Calculated properties

Within r2SCAN-D4//ωB97X-D3(BJ), the gas-phase reaction Si(CH3)3(N(CH3)2) + C6H5OH → Si(CH3)3(OC6H5) + HN(CH3)2 (second reactant: a molecular model of a phenolic hydroxyl; surface modeled: an oxidised carbon mask, or a resist) (remark: not checked against measurements; part of the path wasn't followed, so the barrier may be higher) is found to have a singlet TS enthalpy relative to isolated reactants (T = 298 K) of 40.3 kJ/mol.
Within HSE, S substituting for W in an isolated 2H-WS$_{2}$ monolayer biaxially compressed by 2% (remark: such values missed their lab check) is found to have an E(0/+) - E$_{VBM}$ of 0.24 eV, an E$_{CBM}$ - E(0/+) of 2.31 eV, a Fermi-level position of the +1/0 charge-state transition, with the vacuum level as zero of -5.79 eV, an E(−/0) - E$_{VBM}$ of 1.54 eV, an E$_{CBM}$ - E(−/0) of 1.01 eV and a Fermi-level position of the 0/-1 charge-state transition, with the vacuum level as zero of -4.50 eV.